At the r²SCAN+rVV10 shifted to the HSE06 gap level, C8H10Br2N6O2Zn (#2) shows a n(589 nm) at 24° from c of 1.71, an index of refraction at 16° to the b-axis for a wavelength of 589 nm of 1.82 and a refractive index at 589 nm in a direction 10° from the a axis of 1.97. According to r²SCAN+rVV10, C6H8MnN8O4 (Pnnm) has a conduction-band effective mass of 28.00 m₀. At the r²SCAN level, Ag2Au3Al (Cmmm) shows a silver 4d density of states at the Fermi energy per eV per silver atom of 0.052, a gold 5d density of states at the Fermi energy per eV per gold atom of 0.081 and an aluminum 3p density of states at the Fermi energy per eV per aluminum atom of 0.38. At the r²SCAN+rVV10 level, Cs2LiAcBr6 (cesium lithium actinium bromide) (#14) shows a distance between the nearest lithium and bromine atoms of 2.72 angstrom, a distance between the nearest actinium and bromine atoms of 3.00 angstrom and a distance between the nearest cesium and bromine atoms of 3.68 angstrom. According to r²SCAN, cubic antiperovskite Mn3AgN has a density of states at the Fermi level of 0.25 per eV per atom. According to r²SCAN, Mg2NiRuGe2 (magnesium nickel ruthenium germanide) (#72) has a cell volume per atom of 16.4 Å³/atom. At the r²SCAN level, the La-Ni-Sn compound La4NiSn8 (#25) shows an average volume of lanthanum atoms by Bader partitioning of 24.2 Å³, an average volume of nickel atoms by Bader partitioning of 16.7 Å³ and an average volume of tin atoms by Bader partitioning of 31.6 Å³. At the r²SCAN level, Cr1 O8 Rb3 (#121) shows a band gap pressure coefficient of 10.2 meV/GPa, a theoretical ∂Eg/∂(ln V) of -0.36 eV, a theoretical direct band gap deformation potential ∂Eg,dir/∂ln V of -1.07 eV, a logarithmic volume derivative of the magnetic moment of 0.28 and a bulk modulus of 35.5 GPa. At the r²SCAN+rVV10 level, C16H12ClFO2S (#2) shows a magnitude of the Cl quadrupole coupling constant of 68.5 MHz, a Cl NQR frequency ν_NQR (highest line) of 34.3 MHz, a zz component of the F electric-field-gradient tensor in its principal axis system of 27.1 ×10²¹ V/m² and a ηQ(F) of 0.18. At the r²SCAN level, As1 K1 O4 Rb2 (#121) shows a density-of-states mass of conduction electrons of 0.45 m₀, an effective density of states for electrons at T = 300 K of 7.6e+18 per cm³, a gap to the next-higher conduction band of 2.91 eV, an effective mass of holes of 3.6 m₀, a valence-band density-of-states effective mass of 8.1 m₀ and a Nv at 300 K of 5.8e+20 per cm³. According to r²SCAN, Ni12Al3Sb (nickel aluminum antimonide) (#123) has an average volume of nickel atoms by Bader partitioning of 12.6 Å³, an average volume of aluminum atoms by Bader partitioning of 5.1 Å³ and an average volume of antimony atoms by Bader partitioning of 15.6 Å³. At the r²SCAN level, the Sr-Zn-Ga-Al compound Sr2Zn4GaAl3 (#115) shows a strontium 4d density of states at the Fermi energy per eV per strontium atom of 0.50, a zinc 3d density of states at the Fermi energy per eV per zinc atom of 0.014, a gallium 4s density of states at the Fermi energy per eV per gallium atom of 0.054, a gallium 4p density of states at the Fermi energy per eV per gallium atom of 0.39 and an aluminum 3p density of states at the Fermi energy per eV per aluminum atom of 0.51. According to r²SCAN+rVV10, Ba2SrCaSe4 (barium strontium calcium selenide) (#10) has a distance between the nearest calcium and selenium atoms of 3.06 angstrom, a distance between the nearest strontium and selenium atoms of 3.12 angstrom and a distance between the nearest barium and selenium atoms of 3.23 angstrom. According to r²SCAN, Sc3MgRu4 (R-3m) has a real part of the dielectric function at 633 nm of -5.8 and an imaginary permittivity ε″ at 633 nm of 5.6. At the r²SCAN level, Np2 O2 S1 (#164) shows a cell volume per atom of 18.3 Å³/atom. According to r²SCAN+rVV10, BaSrAg2Bi2 (P-3m1) has a DOS at the Fermi level (SOC included) of 0.011 per eV per atom. According to r²SCAN+rVV10, C8H18Cu3N12O6S2 (P-1) has a 2p-projected electron count per N site in the occupied bands of 3.2, a centroid of the occupied N 2p PDOS (E_VBM = 0) of -5.28 eV, a 1s-projected electron count per H site in the occupied bands of 0.6, a centroid of the occupied H 1s PDOS (E_VBM = 0) of -5.53 eV, a 3p-projected electron count per S site in the occupied bands of 2.7 and a centroid of the occupied S 3p PDOS (E_VBM = 0) of -4.90 eV. At the r²SCAN+rVV10 level, C14H14CdCl2N2O4 (#2) shows a ⟨q_Bader⟩(N) of -1.20 e, a ⟨q_Bader⟩(H) of 0.27 e, a ⟨q_Bader⟩(Cd) of 1.22 e, a ⟨q_Bader⟩(C) of 0.27 e, a ⟨q_Bader⟩(O) of -1.24 e and a ⟨q_Bader⟩(Cl) of -0.69 e. According to r²SCAN, pyrite IrO2 has a mean Ir spin moment together with the spin it induces in its surroundings of 0.62 μB. At the r²SCAN shifted to the HSE06 gap level, Sr3Y2PuN6 (strontium yttrium plutonium nitride) (#12) shows a n(589 nm) at 8° from c of 2.54, a RI at 589 nm (along b) of 2.90 and a refractive index nearly perpendicular to (100) at a wavelength of 589 nm of 2.92. At the r²SCAN level, t-LaNbO4 shows a density-of-states mass of conduction electrons of 10 m₀, an effective density of states for electrons at T = 300 K of 8.1e+20 per cm³, a gap to the next-higher conduction band of 0.00 eV, an effective mass of holes of 3.3 m₀, a valence-band density-of-states effective mass of 11 m₀ and a Nv at 300 K of 9.6e+20 per cm³. According to r²SCAN, ScSn2 (Cmmm) has a real part of the dielectric function at 633 nm of -1.9 and an imaginary permittivity ε″ at 633 nm of 27. At the r²SCAN+rVV10 level, C18H36N8O8S2 (P-1) shows a 2p-projected electron count per C site in the occupied bands of 2.5, a centroid of the occupied C 2p PDOS (E_VBM = 0) of -4.88 eV, a 1s-projected electron count per H site in the occupied bands of 0.6, a centroid of the occupied H 1s PDOS (E_VBM = 0) of -5.80 eV, a 2p-projected electron count per O site in the occupied bands of 4.7 and a centroid of the occupied O 2p PDOS (E_VBM = 0) of -3.49 eV. At the HSE06 level, CuFeIrS4 (copper iron iridium sulfide) (#74) shows a theoretical Eg of 0.00 eV.